First-principles data

## SrNiTeO6 (space group P312), (11-20) surface, 10.0 Å film
hybrid DFT (HSE06) results
remark: doubtful: the cells may be in different spin or electronic states, so their differences needn't come from the stated change
specific surface energy: 1.4 J/m²

## sodium niobium selenide Na3NbSe4 (space group I-43m, no. 217), (001)-oriented surface, 18.4 Å thick film
MS2 results
remark: doubtful: it includes the strain energy of another functional's geometry
specific surface energy: 0.2 J/m²

## TiCo3 (space group P63/mmc), (10-10) surface, 10.9 Å film
DFT (PBEsol) results
specific surface energy: 2.8 J/m²

## zirconium titanium nitride Zr2TiN (space group P63/mmc, no. 194), (11-20)-oriented surface, 7.9 Å thick film
r2SCAN+D3(BJ) results
specific surface energy: 2.3 J/m²

## RhPt2Zn intermetallic (space group I4/mmm, no. 139), (100)-oriented surface, 3.8 Å thick film
HSEsol results
remark: doubtful: it includes the strain energy of another functional's geometry
specific surface energy: 2.2 J/m²

## Cu2SiS3 (space group Cmc21), (110) surface, 5.4 Å film
DFT (PBEsol) results
specific surface energy: 0.4 J/m²

## strontium zinc fluoride SrZn2F6 (space group P-31m, no. 162), (11-20)-oriented surface, 8.0 Å thick film
DFT (PBEsol) results
specific surface energy: 0.5 J/m²

## calcium palladium gallium germanide Ca3Pd2Ga3Ge (space group P-62m, no. 189), (10-10)-oriented surface, 18.8 Å thick film
DFT (r2SCAN) results
specific surface energy: 1.0 J/m²

## radium yttrium molybdenum oxide Ra2YMoO6 (space group Fm-3m, no. 225), (110)-oriented surface, 8.9 Å thick film
hybrid DFT (HSE06) results
remark: doubtful: it includes the strain energy of another functional's geometry
specific surface energy: 1.1 J/m²

## yttrium gallium selenide Y3GaSe2 (space group Immm, no. 71), (010)-oriented surface, 11.5 Å thick film
DFT (PBEsol) results
specific surface energy: 0.8 J/m²

## Ru2RhCoAl4 intermetallic (space group R3m, no. 160), (11-20)-oriented surface, 4.2 Å thick film
DFT (PBEsol) results
specific surface energy: 2.5 J/m²

## MgHfZn2 intermetallic (space group Fm-3m, no. 225), (110)-oriented surface, 6.9 Å thick film
DFT (r2SCAN) results
specific surface energy: 1.4 J/m²